First-principles data

Q: What does r2SCAN give for a Nb dopant on a Zn site in ZnInGaO4 (R3m, No. 160)?
A: The nearest-neighbour Nb–O distance, charge state +3 is 1.86 angstrom, the off-center displacement of Nb (charge state +3) is 0.02 angstrom, the nearest-neighbour Nb–O distance, charge state +2 is 1.90 angstrom and the off-center displacement of Nb (charge state +2) is 0.11 angstrom.

Task: estimate the scalar-relativistic Hartree-Fock result for an isolated H⁰–Kr⁰ atom pair (lowest electronic state found, relative to the separated-atom limit) (remark: not checked against measurements).
Answer: energy relative to the separated atoms at R = 0.05 Å 6967.7 eV, energy relative to the separated atoms at R = 0.07 Å 4367.5 eV, energy relative to the separated atoms at R = 0.1 Å 2565.7 eV, energy relative to the separated atoms at R = 0.125 Å 1790.9 eV, energy relative to the separated atoms at R = 0.15 Å 1304.3 eV and energy relative to the separated atoms at R = 0.2 Å 749.8 eV

Q: What does HSE06 give for In on Al's site near the interface of amorphous Al2O3 on amorphous InGaZnO4 (0.2 Å into the amorphous InGaZnO4 from interface 1, at a site bonded to 5 O) (remark: one site in one model)?
A: The integrated spin density in charge state +2 is 0.00 Bohr magnetons, the distance from the In atom to its nearest bonded neighbor, O, in the +2 charge state is 1.988 angstrom and the IAO charge of the In atom, charge state +2 is 1.28 e.

Task: estimate the rev-vdW-DF2//r²SCAN+rVV10 result for HF adsorbed on OH-terminated amorphous Al2O3 (7.2 OH nm⁻²) (coverage 0.90 per nm², reacted: split into F (on Al) and H (on O), 1 F-H bond opened) (remark: not checked against measurements; one small patch, and a learned potential made the glass; the surface is metastable, as it has a lower form; other products may be lower).
Answer: adsorption energy of the reacted state relative to the gas-phase molecule (negative if exothermic) -0.95 eV

Task: estimate the PBE0-D3(BJ)//ωB97X-D3(BJ) result for the product complex of the gas-phase reaction Hf(N(CH3)2)3Cp + HOSiH2OSiH2OH → Hf(OSiH2OSiH2OH)(N(CH3)2)2Cp + HN(CH3)2 (singlet; second reactant: a molecular model of a pair of neighbouring silanols; surface modeled: silica) (remark: not checked against measurements).
Answer: H_rel (298 K, separated reactants as zero) -173.3 kJ mol⁻¹

Task: estimate the rev-vdW-DF2 result for the reaction Ru(acac)3* + O* → Ru(acac)2* + CH3C(O)2CHC(CH3)O* on Ru(10-15) (acac: acetylacetonate) (remark: this method missed its lab check; the saddle is only one stage's, and another may be higher; the barrier may be far too high, as the path may not begin at the reactant's lowest pose; DFT didn't follow the whole path).
Answer: Ea relative to separately adsorbed reactants 2.12 eV

Q: What does PBEsol + transition-state theory with r²SCAN vibrations give for the Rh adatom on RhSi(101) (MnP prototype, Rh/Si termination) (lowest-energy displacement pattern found for the top atoms in the termination's own unit cell) (remark: the same calculation in r2SCAN missed its lab check on pure metals' adatoms)?
A: The lg D_defect (D in cm²/s, 300 °C, ⊥ [010]) is -14.1, the log10 of the surface diffusion coefficient for mass transport times layer thickness, δD_s in cm³/s, at 100 °C across [010] for the stoichiometric crystal is -45.3, the log10 of the surface diffusion coefficient for mass transport times layer thickness, δD_s in cm³/s, at 300 °C across [010] for the stoichiometric crystal is -32.5 and the log10 of the surface diffusion coefficient for mass transport times layer thickness, δD_s in cm³/s, at 400 °C across [010] for the stoichiometric crystal is -29.0.

Task: estimate the HSE06-D3(BJ)//r²SCAN+rVV10 result for the etch step (*Si)SiH2(OH) + HF(g) → *SiH + SiH2F(OH)(g) (HF breaking the last Si-Si back bond) on Si(111) with one H on each top Si atom (1.15 nm² surface cell) (remark: not checked against measurements).
Answer: initial-state adsorption energy E_ads (negative values indicate binding) -0.40 eV, ΔEr from isolated reactants to desorbed products -1.01 eV, reaction energy from the separated reactants to the adsorbed products, before desorption -1.26 eV and E_des(product) 0.25 eV

Q: What does r2SCAN give for Mg in the Σ5 (001) twist grain boundary of FCC Cu (one solute per 0.64 nm² of boundary area) (remark: this method missed its lab check)?
A: The solute binding energy at the most stable site relative to a substitutional site in bulk Cu, negative if bound is -0.47 eV.

Task: estimate the optB88-vdW//rev-vdW-DF2 result for the elementary step *SiI3OC(CH3)(CHC(CH3)(O)) → *SiI2OC(CH3)(CHC(CH3)(O)) + *I on the Si termination of PtSi(011) (cell axes b < a < c) (remark: the same calculation in rev-vdW-DF2 missed its lab check; a lower, chelated state may have been missed; the barrier may be too low, as DFT didn't follow the whole path).
Answer: forward activation barrier from the adsorbed reactant 0.11 eV

Q: What does LAK on r²SCAN geometries give for InP (space group F-43m) doped with Si to 1.2×10²¹ cm⁻³ (6.25% substitution of P) (without spin-orbit coupling, r2SCAN+rVV10 cell size and shape kept as before doping, periodically spaced neutral dopants) (remark: the same calculation in HSE06 missed its lab check)?
A: The calculated Δ(EC − EV) on doping for the host-like band edges is -0.082 eV.

Task: estimate the r²SCAN-D4//ωB97X-D3(BJ) result for gaseous WHCl3 (name: trichlorohydridotungsten) (remark: the singlet is spin-contaminated, so the true gap is probably about twice this).
Answer: triplet-to-singlet electronic energy change 0.36 eV

Q: What does one-shot HSE06 on r²SCAN+rVV10 orbitals and geometries give for a free-standing (011) film of 5 cation layers cut from antipolar orthorhombic (Pbca) HfO2 (indexed on a 10.0 × 5.2 × 5.0 Å cell, bare) (remark: this method missed its lab check; it may have no barrier to the lower form; only metastable; the k-mesh can miss a band edge)?
A: The average bulk-referenced IP of the two surfaces is 7.75 eV.

Q: What does CCSD(T)//ωB97X-D3(BJ) give for electron-attachment-induced dissociation of gaseous MoCl into Cl⁻ and a neutral molybdenum atom (remark: not checked against measurements)?
A: The reaction threshold energy from thermochemistry at 0 K is 0.20 eV.

Task: estimate the HSE06 ΔSCF on r²SCAN+rVV10 geometries result for a Mg atom (bonded to 6 C, and to 2 O of the surface) of intact adsorbed MgCp2 on am-SiO2 with a surface OH concentration of 4.1 per nm² (adsorption density 0.69 nm⁻²) (remark: its lab check passed, but had no case like this; one small patch, and a learned potential made the glass; the surface is metastable, as it has a lower form; partly dissociated, with a bond stretched by over 18%; its calibration, in a metal, may not carry over).
Answer: Mg 2p3/2 core-electron binding energy (CEBE) from the adsorbate-free substrate's vacuum level on a scale anchored to one measured line 55.90 eV

Q: What does optB86b-vdW on r²SCAN geometries give for Ru in solid solution in Rh (Fm-3m, No. 225) (remark: the same calculation in r2SCAN missed its lab check on differences between solutes)?
A: The equilibrium vacancy-mechanism diffusion activation energy Q, measured from its lowest-energy site is 4.24 eV.